First-principles data

Q: What does r2SCAN give for Rb5AlMo4O16 [P1]?
A: The theoretical band-gap energy is 3.48 eV.

Task: estimate the HSE06 result for C7H13N3 [P-1].
Answer: theoretical band-gap energy 5.20 eV